Ta6Mo5Pt (Immm), (123) surface by r²SCAN => surface energy σ 2.92 J/m^2
scandium gallium oxide (ScGaO3) (R-3, #148) by HSE06+D3 => cell volume per atom 10.4 Å³ per atom
PbTe23S12O84 (P1, #1) by r2SCAN+rVV10 => decomposition energy ΔEd (compound minus competing phases) 28 meV atom⁻¹
NdCoAsO (P4/nmm) by r²SCAN (remark: 4f moments left out; the magnetic order is undecided) => magnetic moment 0.15 μ_B/atom
SrPdTe (P213) by r²SCAN => ΔEf -1.18 eV/atom
potassium gallium telluride (KGaTe2) (C2/c, #15), (001) facet, against: water by r2SCAN+rVV10 => ionisation potential from a semi-local functional 4.80 eV, electron affinity (semilocal DFT) 3.14 eV
Ba5As3O (I4/mcm) by r2SCAN+rVV10 => ΔEf -1.67 eV/atom
SrPd(SO3)2 (P-1, #2) by r2SCAN+rVV10 => cell volume per atom 16.1 Å³ per atom
MoO3 (Pna21) by r2SCAN+U => modulus of rigidity (G) 40 GPa, Young's modulus E 88 GPa
iron platinum silicide (Fe2PtSi) (F-43m, #216), elements: metals by r²SCAN => lowest formation energy of an AB + BA antisite defect pair 0.09 eV
NaSr2Ir6B6 (Fddd) by r²SCAN => ΔEf -0.63 eV/atom
cesium palladium arsenide (CsPd2As2) (I4/mmm, #139) by r²SCAN => modulus of rigidity (G) 17 GPa, Young's modulus E 42 GPa
Y2Si2O7 (yttrium disilicate) (P2/c, #13) by r2SCAN+rVV10 => Wulff-averaged surface energy 0.97 J/m^2, dominant facet family's share of the equilibrium crystal shape (ECS) area 38 %, equilibrium morphology flatness 1.27, elongation ratio of the Wulff shape 1.07, Wadell sphericity of the Wulff polyhedron 0.84, formation energy of a 5 nm nanoparticle -3.405 eV/atom
Al2SbAs (R3m, #160) by r2SCAN+rVV10 => theoretical direct gap Eg^dir 0.93 eV
Co2Mn4O11 (P-1) by r2SCAN+U => theoretical direct gap Eg^dir 1.05 eV
lithium copper boride (Li4CuB4) (P-3m1, #164) by r2SCAN+rVV10 => theoretical electronic band gap 0.00 eV